DFT results

1. Mn3Fe13 [Amm2]: PBEsol+DMFT at 600 K with a fixed double counting minimum of the magnetic-ion character at the VBM and at the CBM (DMFT, 0 if gapless or if the gap is set by a wide band) 0.00 %, DMFT average long-lived local moment per Mn atom 2.86 Bohr magnetons
2. NbFeBa4O8 [P2_1/c]: HSE volume per atom 17 A^3/atom
3. Zr4FeRh [I422]: r²SCAN volume per atom 20 A^3/atom
4. MoCr3O6 [R3]: r²SCAN+U+rVV10 crystal density 5.67 g cm⁻³, energy relative to the most stable decomposition products 15 meV per atom
5. NbHfC2 (10-14) [R-3m]: r²SCAN work function Φ 3.6 eV
6. magnesium sulphate (MgSO4) [Cmcm]: AFQMC on cohesion (with the RPA's size correction) AFQMC atomization energy per atom 4.74 eV atom⁻¹, correlation share of E_coh 41.4 % [expt.: MgSO4 (phase not stated): cohesive energy = 4.668 eV per atom (from formation enthalpy)]
7. Ga5Ni3Sc2 (041) [Cmc2_1], no spin: r²SCAN surface energy σ 1.4 J/m^2
8. hübnerite (manganese(II) tungstate): r²SCAN+U crystal density 7.22 g cm⁻³, energy relative to the most stable decomposition products -96 meV per atom [expt.: density = 7.228 g/cm³ (huebnerite, X-ray density)]